First-principles data

| Compound | Symmetry | Case | Functional | Remark | Result | expt. |
|---|---|---|---|---|---|---|
| La₂Rh₄ZnGe₃ | P4̄m2, no. 115 | neutral v_La, 30-atom host supercell | GGA-PBEsol | - | N(E) within ~0.4 eV of EF 0.553 states/eV per atom | - |
| Zr₂Ni₂Sn (100) surface | P4₂/mnm, no. 136 | 10.5 Å thick | GGA-PBEsol | - | N(E) within ~0.2 eV of EF 0.752 states/eV per atom | - |
| Ru2Co2NiSi10 | C2/m | (100) surface, 9.1 Å film | r²SCAN | - | average nearest-neighbor distance ⟨dNN⟩ 2.291 angstrom; distance between the top and bottom atomic planes of the slab 7.886 angstrom; shortest nearest-neighbor distance 2.202 angstrom | - |
| CaPtP | P3̄m1, no. 164 | neutral v_P, 54-atom host supercell | r²SCAN | - | N(E) within ~0.4 eV of EF 0.494 states/eV per atom | - |
| Nb₃VGa₂C₂ | P3m1, no. 156 | Ge_Ga (next to 6 Ga, 3 Nb and 3 V), site fraction 1/8 | r²SCAN | - | ΔE_sub 0.09 eV | - |
| wurtzite CdO | P63mc | (10-10) surface, 12.6 Å film | GGA-PBEsol | - | surface energy γ 0.80 J m-2 | CdO (Fm-3m): mean surface energy 0.5 J/m² (rough surface enthalpy from heat of dissolution of powder, heat of solution calorimetry) |
| K₅RbBr₆ | Cm, no. 8 | - | HSE | - | D_calc 2.767 g/cc; average nearest-neighbor distance ⟨dNN⟩ 3.320 angstrom; cell length a 8.047 angstrom; unit-cell edge length b 13.94 angstrom; cell length c 8.569 angstrom; β angle of the conventional unit cell 108.3 ° | - |
| Co₂Ni₇ (112̄0) surface | P3̄1m, no. 162 | 4.2 Å thick | r²SCAN | - | net magnetization 1.09 Bohr magnetons per atom | - |
| Ba₂Pt₃ | - | (110)-oriented film, thickness ≈ 7 Å, Ni substituted for the outermost Pt | GGA-PBEsol | - | average nearest-neighbor distance ⟨dNN⟩ 2.688 angstrom; thickness between the outermost atoms 6.428 angstrom; minimum distance d_min from a substitution site to any atom in the rest of the slab 2.432 angstrom | - |
| TiPtGa (112̄0) surface | P6₃/mmc, no. 194 | 4.4 Å thick | r²SCAN | - | work function 4.71 eV | - |
| Hf₂ZrS₄Te₂ | C2/m, no. 12 | - | SevenNet-0 (machine-learned potential) | doubtful: it includes the strain energy of another functional's geometry | heat of formation -1.32 eV atom⁻¹ | - |
| ordered RhCoHgAl₀.₇₅Ga₀.₂₅ | P4̄3m, no. 215 | - | GGA-PBEsol | - | calculated band-gap energy 0.00 eV | - |
| AgBi2Se3Cl | P21/m | (010) surface, 4.1 Å film | HISS | - | calculated lowest direct bandgap 2.512 eV | - |
| Y₂Cu₂Te | P6̄m2, no. 187 | - | SevenNet-0 (machine-learned potential) | - | bulk modulus B 60 GPa | - |
| VMoN₂ (112̄0) surface | P6̄m2, no. 187 | 5.6 Å thick | r²SCAN | - | average nearest-neighbor distance ⟨dNN⟩ 1.996 angstrom; distance between the top and bottom atomic planes of the slab 4.022 angstrom; shortest nearest-neighbor distance 1.919 angstrom | - |
| CaThBr₆ | Pmma, no. 51 | two-dimensional structure, number of layers: 1 | r2SCAN+D3(BJ) | doubtful: a label or description may not fit the structure that was computed | IP 6.75 eV | - |